Simulation summary

atomic H adsorbed on Ru(0001) precovered with 1.3 cymene per nm², 1.59 nm² cell, cymene: p-cymene | RPBE//rev-vdW-DF2 (remark: the same calculation in rev-vdW-DF2 missed its lab check on clean surfaces; the clean surface's cell may differ in width) | shift in adsorption energy vs. the clean surface (positive if weaker) 0.00 eV
Mo(N(CH3)2)4 adsorbed on Mo(110) precovered with 9.1 O per nm², 1.75 nm² cell | RPBE//rev-vdW-DF2 (remark: the same calculation in rev-vdW-DF2 missed its lab check on clean surfaces; an adsorbed state may be short-lived) | shift in adsorption energy vs. the clean surface (positive if weaker) 0.83 eV
H2/Ir(111) with 1.9 acac nm⁻² preadsorbed, 1.61 nm² cell, acac: acetylacetonate | rev-vdW-DF2 (remark: this method missed its lab check on clean surfaces; an adsorbed state may be short-lived; the clean surface's cell may differ in width) | shift in adsorption energy vs. the clean surface (positive if weaker) -0.05 eV
MoO2Cl2 on the Si-terminated tetragonal MoSi2(112) surface at an initial O coverage of 12.1 atoms/nm², 1.24 nm² cell | r2SCAN+rVV10//rev-vdW-DF2 (remark: the same calculation in rev-vdW-DF2 missed its lab check on clean surfaces; the surface itself rearranges; an adsorbed state may be short-lived; it may split as it lands; the layer has a lower arrangement that the search missed; may include a further rebuilding of the surface; it binds differently on the clean surface) | shift in adsorption energy vs. the clean surface (positive if weaker) 1.65 eV
Al(CH3)2 adsorbed on (110)-oriented, Al/Ni-terminated NiAl after prior adsorption of 8.5 CO per nm², 0.94 nm² cell | rev-vdW-DF2 (remark: this method missed its lab check on clean surfaces; it binds differently on the clean surface) | shift in adsorption energy vs. the clean surface (positive if weaker) 0.29 eV
Rh(C2H4)2Cp adsorbed on Rh(211) precovered with 15.7 H per nm², 1.78 nm² cell | r2SCAN+rVV10//rev-vdW-DF2 (remark: the same calculation in rev-vdW-DF2 missed its lab check on clean surfaces; the slab's lower magnetic state isn't used; it binds differently on the clean surface) | shift in adsorption energy vs. the clean surface (positive if weaker) 2.38 eV
AlCp adsorbed on Al-terminated θ-CuAl2(001) precovered with 10.9 Al per nm², 1.46 nm² cell | RPBE//rev-vdW-DF2 (remark: the same calculation in rev-vdW-DF2 missed its lab check on clean surfaces; it binds differently on the clean surface) | shift in adsorption energy vs. the clean surface (positive if weaker) -0.23 eV
Si3H8* on TaSi2(10-12) (Si-terminated) with 9.2 Cl per nm² pre-adsorbed, 1.53 nm² cell | rev-vdW-DF2 (remark: this method missed its lab check on clean surfaces; the surface itself rearranges; it may split as it lands; an adsorbed state may be short-lived; may include a further rebuilding of the surface; the layer is metastable; it binds differently on the clean surface) | shift in adsorption energy vs. the clean surface (positive if weaker) 0.76 eV